When a 4-layer stack of MoS2 in AbA BcB CaC BcB stacking (sites lettered from the bottom, anions in capitals) is calculated with r2SCAN+rVV10 (remark: not checked against measurements), the layer-resolved CBM weight (layer 1, numbered bottom to top) is 100 %, the layer-resolved CBM weight (layer 2, numbered bottom to top) is 0.00 %, the layer-resolved CBM weight (layer 3, numbered bottom to top) is 0.00 % and the layer-resolved CBM weight (layer 4, numbered bottom to top) is 0.00 %.
We ran HSE06 on r2SCAN+rVV10 geometries on AbA-BcB-CaC-AbA stacked 4-layer MoSe2 (stacking written from the bottom layer up, anion sites capitalized) (remark: not checked against measurements) and found that its layer-resolved CBM weight (layer 1, numbered bottom to top) is 27 %, its layer-resolved CBM weight (layer 2, numbered bottom to top) is 42 %, its layer-resolved CBM weight (layer 3, numbered bottom to top) is 25 % and its layer-resolved CBM weight (layer 4, numbered bottom to top) is 6 %.